PBEsol run on cubic MoTcW₂ (1 1 0) (Fm3̄m, No. 225) finished: work function = 4.9 eV
r2SCAN run on tetragonal YOBr (yttrium oxybromide) (P4/nmm, No. 129) finished: heat of formation = -3.2 eV atom⁻¹